Computed values

Crystal; Symmetry; Case; Functional; Calculated band-gap energy [eV]; observed
MnIr5(0 1 0) surface; Cmmm; 17.0-Å-thick slab; DFT-r2SCAN; 0.00; -
CeS2; P4/nmm; -; DFT-HSE06; 0.31; -
BaCrO4(0 0 1) surface; Cmcm; 11.9-Å-thick slab; DFT-HSE06; 4.05; bulk BaCrO4 (Pnma): band gap = 2.6 eV
LaTeCl; P4/nmm; -; TM; 0.57; -
ZrMnP; Pnma; -; HSE12; 0.00; -
AgAuCl4; C2/c; isolated sheet, 2L; optB88-vdW; 0.96; -
CaMgAu2(1 1 0) surface; P4/mmm; 4.8-Å-thick slab; HISS+SOC; 0.00; -
WAg; Cmme; (001) surface, 9.3 Å film; DFT-HSE06; 0.00; -